| Formula | Space group | System | Method | Substitution energy [eV] |
|---|---|---|---|---|
| CaSi3 | I4/mmm | Sc substituting for Ca (17-fold site), 1 in 16 | PET-OMAD-S (machine-learned potential) | -0.05 |